{"compound": "SnPbSSe", "space_group": "Pmm2", "method": "r2SCAN meta-GGA", "remark": "without LO-TO splitting", "top zone-centre optical mode [1/cm]": 175}
{"compound": "TiSSe", "system": "2D sheet", "method": "DFT (PBEsol)", "remark": "without LO-TO splitting", "top zone-centre optical mode [1/cm]": 372}
{"compound": "GeAsSe", "system": "2D sheet, +1% uniaxial strain in its plane, at right angles to a shortest lattice vector", "method": "SevenNet-l3i5 (machine-learned potential)", "remark": "without LO-TO splitting", "top zone-centre optical mode [1/cm]": 273}
{"compound": "NiTaSi2", "space_group": "Pmn2_1", "method": "MACE-MPA-0 (machine-learned potential)", "remark": "without LO-TO splitting", "top zone-centre optical mode [1/cm]": 378}
{"compound": "ordered Ga0.5Al0.5N", "space_group": "P-6m2", "method": "PET-OMat-S (machine-learned potential)", "remark": "without LO-TO splitting", "top zone-centre optical mode [1/cm]": 656}
{"compound": "TiPbNAs", "space_group": "P3m1", "method": "PET-OMat-S (machine-learned potential)", "remark": "without LO-TO splitting", "top zone-centre optical mode [1/cm]": 576}
{"compound": "NbTe2", "system": "2D sheet", "method": "MACE-MPA-0 (machine-learned potential)", "remark": "without LO-TO splitting", "top zone-centre optical mode [1/cm]": 238}
{"compound": "In4NPAs2", "space_group": "P-42m", "method": "PET-OMat-S (machine-learned potential)", "remark": "without LO-TO splitting", "top zone-centre optical mode [1/cm]": 394}
{"compound": "TiSiC2", "space_group": "P6_3mc", "method": "DFT (PBEsol)", "remark": "without LO-TO splitting", "top zone-centre optical mode [1/cm]": 797}
{"compound": "Al2YLaO6", "space_group": "R32", "system": "+1.2% biaxial strain in the (0001) plane", "method": "DFT (PBEsol)", "remark": "without LO-TO splitting", "top zone-centre optical mode [1/cm]": 731}
{"compound": "ZrN", "space_group": "Fm-3m", "system": "on the lattice of InN", "method": "PET-MAD-S 1.6 (machine-learned potential)", "remark": "without LO-TO splitting", "top zone-centre optical mode [1/cm]": 445}
{"compound": "InAlAsBi", "space_group": "R3m", "method": "DFT (PBEsol)", "remark": "without LO-TO splitting", "top zone-centre optical mode [1/cm]": 342}